Calculated properties

When the (100) surface of Y2SiO7C in P-1 (terminated by O over 2 O, from the bulk band edges) is calculated with DFT-r2SCAN, the ionisation energy is 7.56 eV.
We ran DFT-HSE06 on the (100) surface of BeZnTe2 in Pmn21 (terminated by BeZnTe2 over BeZnTe2, from the bulk band edges) and found that its ionisation energy is 5.37 eV.
We ran r²SCAN+rVV10 on the (010) surface of Cs3SbS4·H2O in P21/c (terminated by a half layer of S over Cs, Cs, H, Cs, HO, 3 S, Sb, Sb, 3 S, HO, Cs, H, Cs, Cs and 2 S, from the bulk band edges) and found that its ionisation energy is 5.26 eV.
When the (10-11) surface of SrCoRuO6 in P312 (ending in half a plane of O over Co, from the bulk band edges) is calculated with r²SCAN+U, the ionisation energy is 5.64 eV.
When the (001) surface of Sr3Se2S in Immm (terminated by a half layer of SrS over Sr, from the bulk band edges) is calculated with r²SCAN+rVV10, the ionisation energy is 4.58 eV.
We ran DFT-HSE06 on the (010) surface of RhPS in Pca21 (terminated by S over Rh, from the bulk band edges) and found that its ionisation energy is 6.11 eV.
We ran DFT-r2SCAN on the (100) surface of HfCaS3 in Pnma (terminated by 2 S over Ca, from the bulk band edges) and found that its ionisation energy is 6.30 eV.
When the (001) surface of BaMg2B2O6 in P-1 (terminated by MgO over B, from the bulk band edges) is calculated with DFT-r2SCAN, the ionisation energy is 5.57 eV.
We ran DFT-HSE06 on the (010) surface of MnGa2TeO8 in Cmmm (ending in 2 O over MnGa2TeO4, from the bulk band edges) and found that its ionisation energy is 8.80 eV.
When the (010) surface of NaLaNiWO6 in P21/m (ending in half a plane of O over NaLaNiWO2, from the bulk band edges) is calculated with r²SCAN+U, the ionisation energy is 6.75 eV.
We ran DFT-HSE06 on the (110) surface of alpha-Cu2P2O7 (terminated by 3 O over Cu, from the bulk band edges) and found that its ionisation energy is 8.05 eV.
When the (1-10) surface of C12H24Br2FeN24O6 in P-1 (terminated by O (out of NO2) over H (out of 3 H), H, H (out of 3 H), Br (out of BrO), O (out of BrO), 2 H (out of 3 H), 2 H (out of 3 H), H, NO (out of NO2) and C2N, from the bulk band edges) is calculated with DFT-HSE06, the ionisation energy is 5.95 eV.
When the (10-11) surface of LaAgO2 in P63/mmc (ending in half a plane of La over O, from the bulk band edges) is calculated with DFT-r2SCAN, the ionisation energy is 4.14 eV.
We ran DFT-HSE06 on the (010) surface of Ge5Si11 in P1 (terminated by Si over Ge, Si, Si and Ge, from the bulk band edges) and found that its ionisation energy is 4.72 eV.
When the (10-1) surface of BaMo3O10 in P21/c (ending in 2 O over O, Mo, MoO, O, half a plane of O, Ba, O, Mo, 2 O, O, 2 O, O and Mo, pattern: 2 of 2 that end so, from the bulk band edges) is calculated with DFT-r2SCAN, the ionisation energy is 8.72 eV.
We ran DFT-HSE06 on the (001) surface of GaZn2PN4 in I-4 (terminated by a half layer of N over ZnGa, from the bulk band edges) and found that its ionisation energy is 6.05 eV.